[rev-vdW-DF2] atomic Cl adsorbed on Si-terminated C54-TiSi2(111) precovered with 1.7 C6H6 per nm², 1.82 nm² cell: q_Bader(ads) = -0.70 e, work function shift upon adsorption = 0.06 eV, maximum harmonic vibrational wavenumber of the adsorbate = 212 cm^-1
[HSE06-D3(BJ)//r²SCAN+rVV10 with a ωB97M-V cluster correction] (101)-oriented alpha-cristobalite SiO2 with a silanol number of 4.9 OH/nm2 (all single silanols), reaction O-H* + BCl3 + MeNH2 → O-BCl2* + MeNH2·HCl (first ligand exchange), 1.63 nm² cell (remark: r2SCAN+rVV10 missed its lab check on barriers; a barrierless path may exist; a higher saddle may lie on the way; the saddle covers only a later part of the step; the saddle covers only part of the step): reverse barrier height measured from the adsorbed product state = 0.13 eV
[r²SCAN molecular dynamics] reconstructed clean m-HfO2(001) surface, subsequently with S substituted for O at 8.5 nm⁻², recoil ejection of HfS4 from the surface, kick along the outward normal to the group HfS4 as a whole with ligands that it shared with its neighbours, which has 2 Hf-O and 7 S-Hf bonds to the surface and whose Hf lies 1.38 Å below the highest atom, 1.06 nm² cell at 0 K, one trajectory after a recoil of 17.59 eV: angle between the HfS2 velocity and the surface normal at the moment of escape = 24 °, lateral center-of-mass kinetic energy of HfS2 upon detachment from the surface = 0.19 eV, rovibrational kinetic energy of HfS2 as it clears the surface = 1.31 eV, total kinetic energy of the slab atoms at the moment the HfS2 comes clear = 3.93 eV, max. displacement in the slab as the HfS2 group gets clear = 1.27 Å
[DFT (r2SCAN)] amorphous ternary oxide containing indium and zinc in a mole ratio of 5 to 1, O atom (bonded to 4 In; 3.67 Å from the defect) at interstitial H (charge -1; as H on metal; nearest metals In at 1.7 Å, In at 1.8 Å, In at 2.7 Å, Zn at 3.4 Å and Zn at 3.6 Å) (remark: not checked against measurements; a learned potential made the glass; usually not the lowest form at this charge; without the cell's charged background, about 0.2 eV higher per unit of positive charge; with the core hole its sign may differ): initial-state O 1s core-level shift (CLS) from the mean O binding energy in the defect-free film = -0.04 eV, O 1s binding energy shift in the initial-state approximation, relative to the same atom without the defect = -0.21 eV
[r²SCAN on r²SCAN+rVV10 geometries] amorphous InGaZnO4 with 6.9 OH per nm², intact adsorbed ZnEt2, coverage 0.43 per nm² (remark: one small patch, and a learned potential made the glass; the surface is metastable, as it has a lower form): ΔE_vac relative to the adsorbate-free surface = 0.01 eV
[DFT (r2SCAN)] amorphous In-Ga-Zn oxide (In:Ga:Zn = 5:1:6), Zn atom (bonded to 5 O; 3.40 Å from the defect) at interstitial H (charge -1; as H on metal; nearest metals Zn at 1.6 Å, Zn at 1.7 Å, In at 3.1 Å, In at 3.4 Å and Zn at 3.4 Å) (remark: not checked against measurements; a learned potential made the glass; usually not the lowest form at this charge; includes a lasting rearrangement of the glass; without the cell's charged background, about 0.2 eV higher per unit of positive charge; with the core hole its sign may differ): initial-state Zn 1s core-level shift (CLS) from the mean Zn binding energy in the defect-free film = -0.62 eV, Zn 1s binding energy shift in the initial-state approximation, relative to the same atom without the defect = 0.07 eV
[LAK on r²SCAN geometries] amorphous ternary oxide containing gallium and zinc in a mole ratio of 1 to 5, O atom (bonded to 1 Ga and 3 Zn; 3.56 Å from the defect) at interstitial H (charge +1; as a hydroxyl; nearest metals Zn at 2.3 Å, Zn at 2.3 Å, Zn at 2.5 Å, Zn at 2.6 Å and Zn at 2.6 Å) (remark: such values missed their lab check; a learned potential made the glass; the sign means little, as η is near 1): C_Q(¹⁷O) = -2.33 MHz
[r²SCAN with half a core hole] non-crystalline In–Ga–Zn oxide with [In]:[Ga]:[Zn] = 2:3:1, O atom (neighbours Ga at 1.88 Å (which has 4 O), Zn at 2.09 Å (4 O), In at 2.21 Å (5 O), Ga at 2.23 Å (5 O); 2.1 Å from the defect) at an O vacancy (charge +2; the missing O was bonded to 1 In and 2 Ga; nearest metals In at 2.0 Å, Ga at 2.3 Å, Ga at 2.5 Å, Ga at 3.5 Å and Ga at 3.7 Å), 1 eV broadening, energy scale calibrated to ZnO's measured peak (remark: such values missed their lab check; a learned potential made the glass; includes a lasting rearrangement of the glass): O K-edge XANES onset energy at σ = 0.25 Mb = 532.32 eV, centroid energy of the O K-edge absorption spectrum between 528 and 548 eV = 538.45 eV, oxygen K-edge absorption peak energy (1st of 2 peaks) = 534.5 eV, O K-edge NEXAFS peak energy (2nd peak out of 2) = 541.7 eV
[G0W0@ωB97X-D3(BJ)//ωB97X-D3(BJ)] gaseous TaEtCl, name: chloro(ethyl)tantalum (remark: not checked against measurements; a ground state's spin is unsure): binding energy of the occupied level numbered 7 from the HOMO, degenerate sets counted once = 13.7 eV, binding energy of the occupied level numbered 8 from the HOMO, degenerate sets counted once = 14.5 eV, binding energy of the occupied level numbered 9 from the HOMO, degenerate sets counted once = 15.3 eV, binding energy of the occupied level numbered 10 from the HOMO, degenerate sets counted once = 16.1 eV, binding energy of the occupied level numbered 11 from the HOMO, degenerate sets counted once = 21.1 eV, binding energy of the occupied level numbered 12 from the HOMO, degenerate sets counted once = 24.5 eV
[B3LYP-D4/C-PCM with no outer waters] aqueous [Cd(H2PO4)2(H2O)4], octahedral, singlet, ligand bound by 2 phosphoryl O, protonated at phosphoryl O ×4; ligand, in any protonation state: phosphate: r_min(Cd–O_phosphoryl) = 2.293 Å, longest Cd–phosphoryl O bond length = 2.345 Å, shortest bond distance between cadmium and an aqua ligand = 2.333 Å, greatest cadmium–oxygen bond length to an aqua ligand = 2.390 Å
[r²SCAN on r²SCAN+rVV10 geometries] bare Cu(111), Ge atom (bonded to 4 N) of intact adsorbed Ge(NMe2)4, coverage 1.14 per nm²: atoms-in-molecules (AIM) charge on Ge in the ground state = 2.08 e
[HISS] disilicon dinitride oxide in Cmc2_1, point defect Cr_Si, net spin 3 μB at charge -1 and 4 μB at charge -2 (remark: this method missed its lab check): transition level ε(-/2-) measured from the VBM = 5.45 eV, transition level ε(-/2-) measured down from the CBM = 1.98 eV
[DFT (r2SCAN)] amorphous ternary oxide containing gallium and zinc in a mole ratio of 1 to 1, O atom (bonded to 1 Ga and 2 Zn; 1.83 Å from the defect) at interstitial H (charge +1; as a hydroxyl; nearest metals Ga at 2.4 Å, Zn at 2.5 Å, Ga at 2.6 Å, Zn at 3.1 Å and Zn at 3.1 Å) (remark: not checked against measurements; a learned potential made the glass; includes a lasting rearrangement of the glass; without the cell's charged background, about 0.2 eV higher per unit of positive charge; with the core hole its sign may differ): initial-state O 1s core-level shift (CLS) from the mean O binding energy in the defect-free film = -0.16 eV, O 1s binding energy shift in the initial-state approximation, relative to the same atom without the defect = 0.40 eV
[DFT (r2SCAN)] niobium disilicide in P6_222, zirconium diffusion by exchange with a vacancy, on Nb's site, paired with a vacancy of Nb (remark: not checked against measurements): solute–vacancy binding enthalpy at 0 K (positive when the pair is bound) = 0.14 eV
[HSE06-D3(BJ)//r²SCAN+rVV10] (0001)-oriented LaF3 surface, reaction La(dmae)* + F* + Hdmae(g) → La(dmae)2* + HF(g) (dmae = 2-dimethylaminoethoxide) at a top La atom (originally bonded to 9 F), 1.33 nm² cell (remark: not checked against measurements; a state may be metastable; crowded by its periodic images): ΔE_uptake of the ligand = -0.13 eV
[HSE06 on r²SCAN geometries] anatase TiO2 (I41/amd) doped with F on 3.12% of the O sites (1.8×10²¹ cm⁻³), periodic array of neutral dopants, at the undoped r2SCAN lattice, no spin-orbit coupling (remark: this method missed its lab check): calculated band-gap change ΔEg for jellium electron doping of the pure host to the same carrier concentration = -0.060 eV, electron optical mass in the jellium-doped pure host at equal carrier density = 0.952 m_0, bare free-carrier plasmon energy of the impurity-free host with the same number of added electrons in jellium = 1.63 eV
[r²SCAN on HSE06 geometries] monoclinic gallium(III) oxide, point defect Be_Ga, charge 0, spin 1/2, on the Ga site with 4 O at a mean 1.84 Å, about Cs symmetry, nucleus: Ga with 4 O at 1.82 to 1.86 Å, 3.24 Å from the atom with the most spin: nuclear quadrupole coupling constant (NQCC) of gallium-69 = -15.7 MHz, net unpaired spin inside the atomic Voronoi polyhedron = -0.001 electrons
[PBEsol on rescaled r²SCAN geometries] HfN in Fm-3m, free-standing 0.39 nm thick (111) film, 3 atomic layers, both faces Hf-terminated, 300 K, current along [10-1] (remark: not checked against measurements): width-normalized ballistic conductance at ΔEF = -0.2 eV = 8.50 G₀/nm, width-normalized ballistic conductance at ΔEF = -0.1 eV = 7.64 G₀/nm, width-normalized ballistic conductance at ΔEF = +0.1 eV = 6.51 G₀/nm, width-normalized ballistic conductance at ΔEF = +0.2 eV = 5.36 G₀/nm
[optB88-vdW//rev-vdW-DF2] SiBrCH3 on the Si-terminated ZrSi2(021) surface (axes c < a < b) (remark: the same calculation in rev-vdW-DF2 missed its lab check): formation energy with CH4(g), SiH4(g), HBr(g) and H2(g) as reference species = -1.54 eV
[HSE06 on r²SCAN geometries] amorphous ternary oxide containing indium and zinc in a mole ratio of 2 to 1, H atom (neighbours Zn at 1.67 Å (which has 3 O), In at 2.04 Å (5 O); nearest O at 2.61 and 2.62 Å) at interstitial H (charge -1; as H on metal; nearest metals Zn at 1.7 Å, In at 2.0 Å, Zn at 2.5 Å, In at 3.1 Å and In at 3.3 Å) (remark: such values missed their lab check, which had only other elements; a learned potential made the glass; usually not the lowest form at this charge; includes a lasting rearrangement of the glass): ²H C_Q = 0.053 MHz, η (EFG) = 0.30
[r²SCAN+rVV10] adsorbate-free GaSb(110), etch step NF3(g) → F (on 1 Ga) + NF2 (on 1 Sb) (NF3 breaking its N-F bond), 1.58 nm² cell: zero-point contribution to the activation barrier measured from the adsorbed reactant = -0.03 eV, vibrational zero-point correction to the saddle-point energy relative to the infinitely separated reactants = -0.02 eV, ΔZPE_ads (before reaction) = 0.01 eV, ZPE correction to the reaction energy (separated reactants → product) = -0.02 eV
[rev-vdW-DF2//r²SCAN+rVV10] initially bare hexagonal La2O3(0001), after adsorbing 11.6 HF per nm², 1.20 nm² cell (remark: a rebuilt layer, which a real surface needn't reach): vacuum-level shift ΔE_vac from the unmodified surface, with the slab-interior potential as reference = -0.40 eV
[DFT (r2SCAN)] amorphous In-Ga-Zn oxide (In:Ga:Zn = 3:1:1), O atom (bonded to 2 In and 2 Zn; to 2 In, 1 Ga and 2 Zn without the defect; 2.84 Å from the defect) at an O vacancy holding one H (charge +1; as H on metal; the missing O was bonded to 2 In and 2 Zn; nearest metals Zn at 1.7 Å, Zn at 1.8 Å, In at 2.5 Å, In at 2.7 Å and Zn at 3.6 Å) (remark: such values missed their lab check; a learned potential made the glass): C_Q(¹⁷O) = -1.68 MHz, η (EFG) = 0.52
[DFT (r2SCAN)] amorphous ternary oxide containing indium and zinc in a mole ratio of 1 to 2, O atom (bonded to 3 In and 1 Zn at 1.90 to 2.21 Å), defect-free, quenched sample 5 (remark: such values missed their lab check; a learned potential made the glass): C_Q(¹⁷O) = -2.42 MHz, η (EFG) = 0.38
[hybrid DFT (HSE06)] 2H-tungsten diselenide in P6_3/mmc, point defect Cr_i (remark: a lower state may be missing; less sure for a partly filled d or f shell; a charge may not be stable; this method missed its lab check): transition level ε(2+/+) measured from the VBM = 0.06 eV
[RPBE on r²SCAN+rVV10 geometries] slab of Pca2_1 Hf0.5Zr0.5O2(111) in contact on both sides with the (111) surface of short-circuited iridium electrodes, 6 cation planes thick, ordered alloy, fcc Ir strained to fit the film, abrupt single-domain model, polarization counted from cubic fluorite, with 1 O removed for each outermost cation at its top interface, polarized toward the top interface (remark: not checked against measurements; includes any change in the interface's reconstruction): O extraction energy from the stoichiometric interface (μO from O2 at 0 K, no correction applied) = 2.96 eV per O removed
[DFT (PBEsol)] zirconium solute at the Σ3[1-10](112) symmetrical tilt grain boundary in body-centered cubic tungsten, one solute atom per 0.74 nm² (remark: only its sign in r2SCAN was checked against measurements): free-surface minus interface segregation energy per solute atom (Rice-Wang, negative = embrittling), with the most stable site on either fracture surface = -1.40 eV
[ωB97M-V/SMD//B3LYP-D4 with 12 explicit outer waters] [WO3(C3H4O3)]²⁻ dianion in the aqueous phase, trigonal bipyramidal, singlet, ligand bound by 1 alcohol O and 1 carboxyl O; ligand, in any protonation state: L-lactate: total charge on the outer waters from IAO population analysis = -0.58 e
[binary-encounter-Bethe (BEB) theory on G0W0 levels//ωB97X-D3(BJ)] gaseous c-C4F6, name: hexafluorocyclobutene (remark: this method missed its lab check): σ_max (total electron-impact ionization) = 12.8 Å²
[rev-vdW-DF2] antiparallel bilayer of MgCl2 on GaS midway between AbbA BaC and AbbA CbA stacking, sites lettered from the bottom, anions in capitals, strained to a common lattice (remark: not checked against measurements): total energy minus that of the AbbA BaC structure = 10.16 meV per unit cell, van der Waals gap (distance between facing atomic planes) = 3.241 Å, electrostatic potential of the top vacuum region relative to the bottom one = 92.5 mV
[DFT (r2SCAN)] Mg diffusion along the coincidence interface of Cu(111) with Al-terminated α-Al2O3(0001), matched at 13:4 surface cells, rotated by 13.9°, Al2O3 strained by -4.2% and -4.2% (remark: this method missed its lab check; an idealized interface; the cell's two interfaces act on each other across the thin layer): energy of substitutional Mg above the most favourable Mg configuration there = 0.00 eV
[HSE06 (partly with r²SCAN force constants) + T-matrix] wurtzite aluminum nitride, point defect Ru_i, charge +2 (remark: not checked against measurements; the defect's scattering is probably a little low; a charged defect's resonance can depend on the cell's size): ν_res, lowest resonant scattering frequency of phonons, sharp or broad, from phase shifts = 6.1 THz